Computed values

Within r2SCAN, Ir on Ti's site in amorphous Ti35Al15N50 (mean over sites) (remark: not checked against measurements; a learned potential made the glass; some hops don't start from their lowest state; some hops differ from the host atom's; sites were chosen for an easy hop of the host's atom) is found to have a binding energy to a neighbouring Ti vacancy (positive if they attract) of 0.09 eV and an activation energy of the vacancy hop relative to Ti's own (barrier difference less binding) of -0.03 eV.
Within scalar-relativistic r²SCAN, an isolated pair of neutral F and Tc atoms (lowest electronic state found, spin-unrestricted) is found to have a net number of unpaired spins (0.5 Å apart) of 2, a net number of unpaired spins (0.6 Å apart) of 0.00, a net number of unpaired spins (0.7 Å apart) of 0.00, a net number of unpaired spins (0.8 Å apart) of 0.00, a net number of unpaired spins (0.9 Å apart) of 0.00 and a net number of unpaired spins (1 Å apart) of 0.00.